Simulation summary

K3LuBrCl5 (No. 1) (in the unit cell of Rb3LuBrCl5) was studied in HISS, where its theoretical smallest direct gap equals 6.544 eV. Within DFT-PBEsol, LiNiP (No. 129) is found to have an intrinsic resistivity at 300 K of 27 μΩ-cm. Within r2SCAN+rVV10, LaTiBN (P4/nmm) is found to have a ΔEf of -1.0 eV per atom. Within PBEsol+D3(BJ), Cs3TlF4 (R3m) is found to have an electron effective mass m* of 0.61 m_e. Mg2Cd2Zn2Se3S3 (No. 1) was studied in HISS, where its electron effective mass m* equals 0.20 m_e. La2Al2S (R-3m) was studied in DFT (r2SCAN), where its ΔEf equals -1.3 eV per atom. Within DFT (r2SCAN), IrCu2 (No. 12) is found to have a lowest Γ-point phonon frequency excluding acoustic modes (imaginary reported as negative) of 83.96 cm⁻¹. Within hybrid DFT (HSE06), trizinc divanadate (Zn3V2O8) (No. 2) is found to have a crystallographic density Dx of 4.324 g/cm^3, a mean nearest-neighbor separation of 1.759 Å, an a of 5.264 Å, a lattice constant b of 5.327 Å, a c-axis lattice parameter of 6.774 Å and a mean distance between the Zn site and its first-shell neighbors of 2.037 Å. In the lab, Zn3V2O8 (Cmce) shows a density of 5000 kg/m³. Within r2SCAN+rVV10, Pt3CdO6 (Cmmm) (remark: doubtful: it includes the strain energy of another functional's geometry) is found to have a ΔEf of -0.9 eV per atom. Within MS-B86bl, ErFe2Si2 (No. 139) (-2% (001) biaxial strain) (remark: doubtful) is found to have a DOS within ~0.2 eV of EF of 1.494 states/eV per atom. Ca2ZnRu2 (No. 12) was studied in hybrid DFT (HSE06), where its DOS within ~0.4 eV of EF equals 0.283 states/eV per atom. Within SevenNet-l3i5 (machine-learned potential), MgHf2Au3 (No. 123) is found to have a ΔEf of -0.5 eV per atom.